Simulation summary

A15 Cr3Rh [Pm-3n] was studied in r2SCAN, where its density of electronic states g(E) within roughly 0.4 eV on either side of the Fermi level equals 1.396 states/eV per atom.
Within PBEsol, Ga-site W (W_Ga) in L12 Fe3Ga (sublattice concentration 1/8) is found to have a density of electronic states g(E) within roughly 0.4 eV on either side of the Fermi level of 0.780 states/eV per atom, a spin polarization around the Fermi energy of -27.63 %, a total magnetic moment per cell of 51.63 μB and a maximum spin magnetic moment on a single atom of 2.269 μB.
Within HSE06, a neutral Al vacancy defect (Vac_Al) (next to 6 Al and 6 Cr) in hexagonal TiCrAlC [#187] (32-site supercell) is found to have a density of electronic states g(E) within roughly 0.4 eV on either side of the Fermi level of 0.241 states/eV per atom, a spin polarization around the Fermi energy of -4.78 %, a total magnetic moment per cell of 16.23 μB and a maximum spin magnetic moment on a single atom of 2.315 μB.
Within PBEsol, neutral antisite Pd on the Sn sublattice (Pd_Sn) in orthorhombic Pd4Sn [#43] (30-site supercell) is found to have a density of electronic states g(E) within roughly 0.4 eV on either side of the Fermi level of 0.830 states/eV per atom.
A neutral Ti vacancy defect (Va_Ti) (next to 8 Si, 2 Ti and 2 V) in monoclinic ZrTi3V2Si6 [#6] (24-site supercell) was studied in HSE06, where its density of electronic states g(E) within roughly 0.4 eV on either side of the Fermi level equals 0.468 states/eV per atom.
Within r2SCAN, neutral antisite Hf on the Zr sublattice (Hf_Zr) (site 2 of 2) in trigonal Hf3Zr2TaN6 [#156] (48-site supercell) is found to have a density of electronic states g(E) within roughly 0.4 eV on either side of the Fermi level of 0.266 states/eV per atom.
Within r2SCAN+rVV10, Ni-site Au (Au_Ni) (next to 4 Fe and 8 Ni) in tetragonal FeCo2Ni2 [#107] (10% Au-doped) is found to have a density of electronic states g(E) within roughly 0.4 eV on either side of the Fermi level of 0.812 states/eV per atom, a spin polarization around the Fermi energy of -65.65 %, a total magnetic moment per cell of 38.42 μB and a maximum spin magnetic moment on a single atom of 2.951 μB.
EuBi2O4Br [P4/mmm] was studied in HSE06, where its density of electronic states g(E) within roughly 0.4 eV on either side of the Fermi level equals 0.000 states/eV per atom and its maximum spin magnetic moment on a single atom equals 5.989 μB.
Au-site Cd (Cd_Au) (site 1 of 3) in tetragonal Ba4SrAu5 [#123] (20% Cd-doped) was studied in rMS-RPBEl, where its density of electronic states g(E) within roughly 0.4 eV on either side of the Fermi level equals 0.743 states/eV per atom.
Mg-site Zr (Zr_Mg) in AlB2-type magnesium diboride [#191] (4.17% Zr-doped) was studied in N12, where its density of electronic states g(E) within roughly 0.4 eV on either side of the Fermi level equals 0.212 states/eV per atom.
Within HSE06, tetragonal TiTa2Mo5 [#139] is found to have a density of electronic states g(E) within roughly 0.4 eV on either side of the Fermi level of 0.707 states/eV per atom.
Within PBEsol, a neutral Sb vacancy in Zr5Sb3S [P-31m] (54-atom cell) is found to have a density of electronic states g(E) within roughly 0.4 eV on either side of the Fermi level of 0.584 states/eV per atom.